Task: estimate the RPBE result for an As DB (backed by 2 Ga + 1 In) near the Al2O3/In0.5Ga0.5As(110) interface (1.0 Å into the In0.5Ga0.5As from interface 1, the upper (110) face of In0.5Ga0.5As against Al2O3, total charge 0, reaction: As• + H2 → As-H + H) (remark: one path at one site in one model; the released atom ends up bonded, not free; not checked against measurements).
Answer: reaction energy for infinitely separated reactants and products 2.95 eV

Task: estimate the HISS result for a dangling bond on an N atom bonded to two Si, near the Si3N4–Si(001) interface (3.0 Å into the amorphous Si3N4 from interface 1, total charge 0, reaction: N• + H2 → N-H + H) (remark: one path at one site in one model; the released atom ends up bonded, not free; an end point may not be fully relaxed; not checked against measurements).
Answer: reaction energy for infinitely separated reactants and products -0.27 eV

Q: What does HSE06 give for an N dangling bond (backed by two Si) near the interface of Si3N4 on the polar faces of Al0.25Ga0.75N (3.3 Å into the amorphous Si3N4 from interface 2, the N face, (000-1), of Al0.25Ga0.75N against Si3N4, total charge 0, reaction: N• + H2 → N-H + H) (remark: one path at one site in one model; the released atom ends up bonded, not free; an end point may not be fully relaxed; not checked against measurements)?
A: The reaction energy for infinitely separated reactants and products is 0.12 eV.

Q: What does r2SCAN give for a dangling bond on a Ga atom back-bonded to two As and one O, near the interface between Al2O3 and GaAs(001) terminated by Ga (0.5 Å into the GaAs from interface 2, the lower cation-terminated (001) face of GaAs against Al2O3, total charge 0, reaction: among the atoms of Ga• + HCl, a step that breaks Ga-As, O-Al, O-Al and O-H and forms Ga-H, Al-O and O-Al) (remark: one path at one site in one model; an end point may not be fully relaxed; may include a change elsewhere in the stack; not checked against measurements)?
A: The reaction energy for infinitely separated reactants and products is 0.77 eV.

Task: estimate the r²SCAN+rVV10 result for an undercoordinated In with one dangling bond, two bonds to P and one to O near the interface of Al2O3-capped, In-terminated InP(001) (0.4 Å into the InP from interface 2, the lower cation-terminated (001) face of InP against Al2O3, total charge 0, reaction: In• + H2 → In-H + H) (remark: one path at one site in one model; the released atom ends up bonded, not free; may include a change elsewhere in the stack; not checked against measurements).
Answer: reaction energy for infinitely separated reactants and products 1.94 eV